Computed values

Al2 Pt2 Sr3 (space group Pbcm, orthorhombic) by r2SCAN meta-GGA → states at the Fermi level 0.50 per eV per atom
Al9 Mg1 Sc2 (space group P4/mmm, tetragonal) by r2SCAN meta-GGA → states at the Fermi level 0.36 per eV per atom
La3 Sn2 Zn4 (space group C2/m, monoclinic) by r2SCAN meta-GGA → states at the Fermi level 0.45 per eV per atom
CaPtGe (space group Pnma) by r2SCAN meta-GGA → states at the Fermi level 0.41 per eV per atom